Computed values

Crystal & Space group & System & Method & Remark & Result \\
\hline
Pt$_2$AgAu & P2/m, no. 10 & biaxially strained by -1% in the (001) plane & WC & - & density of states N(E) averaged over approximately E$_F$ ± 0.2 eV 0.468 states/eV per atom; ⟨v$_F$⟩ 6.645 10⁵ m/s \\
Pt$_2$Pd$_3$ & I4/mmm, no. 139 & - & r2SCAN-L & - & density of states N(E) averaged over approximately E$_F$ ± 0.2 eV 2.004 states/eV per atom \\
Nb$_3$Ta & Fm$\bar{3}$m, no. 225 & - & DFT (PBEsol) & - & density of states N(E) averaged over approximately E$_F$ ± 0.2 eV 1.441 states/eV per atom; ⟨v$_F$⟩ 5.341 10⁵ m/s; direction-averaged Drude plasma frequency 9.125 eV; product of resistivity and electron mean free path, averaged over directions 3.975 10⁻¹⁶ Ω m² \\
WVPd$_4$ & P4/mmm, no. 123 & - & HSE06 hybrid DFT & - & density of states N(E) averaged over approximately E$_F$ ± 0.2 eV 0.668 states/eV per atom \\
V$_4$WCr & P4/mmm, no. 123 & - & LAK & - & density of states N(E) averaged over approximately E$_F$ ± 0.2 eV 1.192 states/eV per atom \\
AuSnSb2 & Cmmm & - & TM & - & density of states N(E) averaged over approximately E$_F$ ± 0.2 eV 0.445 states/eV per atom; ⟨v$_F$⟩ 9.374 10⁵ m/s \\
NbVW$_2$ & P4/mmm, no. 123 & - & HSE06 hybrid DFT & - & density of states N(E) averaged over approximately E$_F$ ± 0.2 eV 0.650 states/eV per atom; ⟨v$_F$⟩ 6.768 10⁵ m/s \\
CdAg$_6$Al & P$\bar{6}$m2, no. 187 & - & DFT (PBEsol) & - & density of states N(E) averaged over approximately E$_F$ ± 0.2 eV 0.324 states/eV per atom \\
Hf$_2$Ge & I4/mcm, no. 140 & uniaxially strained by +1.5% along [100] & WC & doubtful & density of states N(E) averaged over approximately E$_F$ ± 0.2 eV 0.381 states/eV per atom \\
Nb$_3$W$_2$Al & P4/mmm, no. 123 & - & BEEF-vdW & - & density of states N(E) averaged over approximately E$_F$ ± 0.2 eV 0.606 states/eV per atom \\
ZrMoNi$_2$Ge$_4$ & P4mm, no. 99 & - & DFT (PBEsol) & - & density of states N(E) averaged over approximately E$_F$ ± 0.2 eV 0.678 states/eV per atom; spin polarisation near the Fermi level -7.55 %; maximum atom-resolved spin moment 0.101 μ_B \\
SrCa3Ga2 & P4mm & - & r2SCAN meta-GGA & doubtful & density of states N(E) averaged over approximately E$_F$ ± 0.2 eV 0.652 states/eV per atom \\